DFT results

## Zn2Os2O7 [I4122]
r²SCAN results
modulus of elasticity in shear: 78 GPa
Young's modulus E: 203 GPa

## Li3Sb [Fm-3m]
r²SCAN results
modulus of elasticity in shear: 28 GPa
Young's modulus E: 66 GPa

## monoclinic Na₂BaMgI₆ [P2₁]
r²SCAN results
modulus of elasticity in shear: 6 GPa
Young's modulus E: 17 GPa

## trigonal La₂MoO₆ [P-3c1]
r²SCAN results
modulus of elasticity in shear: 55 GPa
Young's modulus E: 145 GPa

## Li2LaV2O6 [P4/mmm]
r²SCAN results
modulus of elasticity in shear: 98 GPa
Young's modulus E: 249 GPa

## cubic Ce₃Pr [Pm-3m]
r²SCAN results
modulus of elasticity in shear: 16 GPa
Young's modulus E: 35 GPa

## triclinic Ca₃YW₆Si₈ [P1]
r²SCAN results
modulus of elasticity in shear: 109 GPa
Young's modulus E: 267 GPa

## orthorhombic Ba₂Sb₂O₇ [Imma]
r²SCAN results
modulus of elasticity in shear: 76 GPa
Young's modulus E: 193 GPa

## CuFe2O4 [P4122]
r2SCAN+U results
modulus of elasticity in shear: 61 GPa
Young's modulus E: 166 GPa
measured: CuFe2O4 (phase not stated): Young's modulus 150 GPa (298 K, approximate)

## trigonal ZrCo₃Ga₂ [P-3m1]
r²SCAN results
modulus of elasticity in shear: 81 GPa
Young's modulus E: 206 GPa

## orthorhombic RbPbCl₃ [Cmcm]
r2SCAN+rVV10 results
modulus of elasticity in shear: 9 GPa
Young's modulus E: 23 GPa

## rhombohedral Sc₂Te₃ [R-3c]
r²SCAN results
modulus of elasticity in shear: 26 GPa
Young's modulus E: 67 GPa

## orthorhombic Sn₂TcO₆ [Pbcn]
r²SCAN results
modulus of elasticity in shear: 93 GPa
Young's modulus E: 244 GPa

## orthorhombic LiYVO₄ [Pbcm]
r2SCAN+U results
modulus of elasticity in shear: 67 GPa
Young's modulus E: 171 GPa

## cubic Nb₇Fe₈Sb₈ [F-43m]
r²SCAN results
modulus of elasticity in shear: 72 GPa
Young's modulus E: 184 GPa

## MnCr2O4 [Fd-3m]
r2SCAN+U results
modulus of elasticity in shear: 71 GPa
Young's modulus E: 188 GPa

## rhombohedral ZnSiSb₂ [R3m]
r2SCAN+D4 results
modulus of elasticity in shear: 23 GPa
Young's modulus E: 61 GPa

## orthorhombic Cr₂Ru₂O₁₁ [Pmmn]
r2SCAN+U+rVV10 results
modulus of elasticity in shear: 26 GPa
Young's modulus E: 62 GPa

## monoclinic Ag₆Au₂Te₃S [C2]
r2SCAN+rVV10 results
modulus of elasticity in shear: 11 GPa
Young's modulus E: 31 GPa

## ZrNb2N2 [P63/mmc]
PBEsol results
modulus of elasticity in shear: 115.4 GPa
Young's modulus E: 302 GPa

## orthorhombic YZrMnB₆ [Pbam]
r²SCAN results
modulus of elasticity in shear: 223 GPa
Young's modulus E: 507 GPa

## MnPd [P21/c]
r²SCAN results
modulus of elasticity in shear: 42 GPa
Young's modulus E: 115 GPa

## monoclinic KCN [C2/m]
r²SCAN results
modulus of elasticity in shear: 4 GPa
Young's modulus E: 10 GPa

## hexagonal LiF [P6₃/mmc]
r²SCAN results
modulus of elasticity in shear: 53 GPa
Young's modulus E: 129 GPa
measured: LiF (Fm-3m): shear modulus 45 GPa, Young's modulus 113 GPa (polycrystal, 298 K)

## orthorhombic HfMoFeCo₃Al₂ [Pmm2]
PBEsol results
modulus of elasticity in shear: 95 GPa
Young's modulus E: 247 GPa

## tetragonal W₂B [I4₁/amd]
r²SCAN results
modulus of elasticity in shear: 193 GPa
Young's modulus E: 487 GPa

## monoclinic CsAgCuF₅ [C2/c]
r2SCAN+U+rVV10 results
modulus of elasticity in shear: 15 GPa
Young's modulus E: 40 GPa

## monoclinic Cu₂CdMn(AsO₄)₂ [C2/m]
r2SCAN+U results
modulus of elasticity in shear: 40 GPa
Young's modulus E: 109 GPa

## orthorhombic CaFe₃Sn₄ [Fmmm]
r²SCAN results
modulus of elasticity in shear: 36 GPa
Young's modulus E: 90 GPa

## FeSc2AlO6 [P31m]
r2SCAN+U results
modulus of elasticity in shear: 94 GPa
Young's modulus E: 242 GPa

## Na9Fe4Mo5O24(PO4) [R3m]
r2SCAN+U results
modulus of elasticity in shear: 33 GPa
Young's modulus E: 87 GPa

## orthorhombic BeNiCr₂O₅ [Pbam]
r²SCAN results
modulus of elasticity in shear: 89 GPa
Young's modulus E: 234 GPa